The (110) face of TiVMoCo (No. 99) (10.6 Å thick) was studied in r²SCAN, where its mean nearest-neighbor separation equals 2.473 Å, its film thickness (nucleus to nucleus) equals 8.636 Å and its minimum atomic pair distance r<sub>min</sub> equals 2.314 Å. The (100) face of BeTl<sub>2</sub>SiTe<sub>4</sub> (No. 121) (4.2 Å thick) was studied in MS0, where its ionization potential equals 5.34 eV. The neutral B vacancy in Ga<sub>3</sub>BN<sub>2</sub>P<sub>2</sub> (No. 156) (32 atoms per supercell) was studied in r²SCAN (remark: doubtful: the result may have an error that comes from the set-up or the analysis), where its avg. 1NN radial relaxation around the defect (+ outward, − inward) equals 0.212 Å. Ag substituting for Au (4-fold site) in BaAu3Ge (C2/m) (1 in 18) was studied in GGA-PBEsol, where its DOS within ~0.4 eV of E<sub>F</sub> equals 0.379 states/eV per atom. Within r²SCAN, Re substituting for Pd in Pd<sub>3</sub>In (No. 221) (1-in-24 replacement) is found to have a DOS within ~0.4 eV of E<sub>F</sub> of 0.636 states/eV per atom. Sb substituting for Ge in tetragonal molybdenum digermanide (1-in-18 replacement) was studied in HSE06, where its DOS within ~0.4 eV of E<sub>F</sub> equals 0.156 states/eV per atom. Mn substituting for Ta in tantalum disulfide (TaS<sub>2</sub>) (No. 166) (1-in-8 replacement) was studied in optB88-vdW, where its DOS within ~0.4 eV of E<sub>F</sub> equals 0.494 states/eV per atom, its spin polarization near E<sub>F</sub> equals 2.79 % and its largest on-site spin moment equals 3.300 Bohr magnetons. Within r²SCAN+rVV10, a neutral Ta antisite on the Ir site in TaIrZn<sub>2</sub> (No. 119) (32 atoms per supercell) is found to have a calculated energy gap between occupied and unoccupied states of 0.000 eV. Within EAM (force field), Co3Pt4Ni (I4/mmm) is found to have a bulk modulus of 230 GPa. The (010) surface of TaNbNi2Al4 (Cm) (9.4 Å film) was studied in HSE06, where its workfunction equals 4.24 eV. Within GGA-PBEsol, a slab model of the (001) surface of Ta<sub>4</sub>NbC<sub>5</sub> (thickness of about 9 Å, with substitution of the outermost Ta by V) is found to have a workfunction of 4.17 eV. The neutral Ru vacancy in Rb<sub>3</sub>NaRu<sub>2</sub>O<sub>8</sub> (No. 164) (42 atoms per supercell) was studied in r²SCAN, where its avg. 1NN radial relaxation around the defect (+ outward, − inward) equals -0.472 Å and its maximum host-atom displacement equals 0.755 Å. Within r²SCAN, a slab model of the (100) surface of Ba<sub>2</sub>CdB<sub>2</sub>O<sub>6</sub> (around 8 Å in thickness) is found to have an electron affinity of 1.06 eV. Zn substituting for In (site 1 of 4) in In<sub>4</sub>Ga<sub>3</sub>Sb<sub>7</sub> (No. 8) (1-in-12 replacement) was studied in HSE06, where its substitution energy equals 0.42 eV. The (101) face of rubidium hexachlorotellurate (Rb<sub>2</sub>TeCl<sub>6</sub>) (No. 87) (5.9 Å thick) was studied in HSE06, where its electron affinity equals 3.04 eV. Within r²SCAN, Fe<sub>14</sub>AlSi (No. 123) is found to have a cell length a of 5.748 Å and a c of 5.671 Å. Within r²SCAN, Na<sub>3</sub>BrI<sub>2</sub> (No. 71) is found to have a cell volume per atom of 31.3 Å3/atom. Hf<sub>3</sub>S (No. 82) was studied in SevenNet-l3i5 (machine-learned potential) (remark: doubtful), where its cell volume per atom equals 19.1 Å3/atom. Within HSE06, Sn substituting for Ga (site 2 of 6) in Ga<sub>3</sub>P<sub>2</sub>As (No. 156) (1-in-24 replacement) is found to have a calculated energy gap between occupied and unoccupied states of 0.000 eV. Within HSE06, the neutral O interstitial in HfTi<sub>3</sub>C<sub>2</sub>N<sub>2</sub> (No. 166) (relative to the pure elements, supercell of 32 atoms) (remark: doubtful: it includes the strain energy of another functional's geometry) is found to have a formation enthalpy of 2.19 eV. Al2S2Se (C2/m) was studied in r²SCAN+D3(BJ), where its hole conductivity effective mass (directional harmonic mean) equals 0.656 m₀. The neutral Ga vacancy (site 2 of 4) in Ce<sub>2</sub>NiGa<sub>10</sub> (No. 139) (26 atoms per supercell) was studied in r²SCAN (remark: doubtful), where its total spin moment per cell equals 2.863 Bohr magnetons. Within LDA, Zr<sub>2</sub>Ni<sub>2</sub>Ag (No. 127) (remark: doubtful: it includes the strain energy of another functional's geometry) is found to have a formation enthalpy of -0.40 eV atom⁻¹. The (111) surface of Cs2NpBr6 (Fm-3m) (12.7 Å film) was studied in HISS, where its ionization potential equals 7.65 eV.